Computed values

When BeCo2O3 (space group Imm2, orthorhombic) (-3% (001) biaxial strain) is calculated with WC, the magnetization M is 0.00 μ_B/atom.

We ran PBEsol+U on KNaMnF4 (space group Amm2, orthorhombic) and found that its magnetization M is 0.00 μ_B/atom.

We ran r2SCAN on CoNiCuAl (space group F-43m, cubic) (remark: not the ground state) and found that its magnetization M is 0.48 μ_B/atom.

When Hf4Nb5Fe4Sn (space group I4/mcm, tetragonal) is calculated with PBE, the magnetization M is 0.00 μ_B/atom.